Computed values

## Ce₂OSn (P4/nmm)
PBEsol results
density of states within about 0.2 eV of the Fermi energy: 3.470 states/eV per atom
spin polarisation near the Fermi level: 89.02 %
largest on-site spin moment: 0.753 μ_B

## AuPd (R3̄m)
TPSS results
enthalpy of formation: -0.06 eV/atom

## O₄Si₃ (P2₁/c)
HSE12s results
calculated minimum vertical band gap: 1.367 eV

## FeSbO4 (I41md)
HSE06 results
calculated minimum vertical band gap: 3.133 eV
largest on-site spin moment: 4.171 μ_B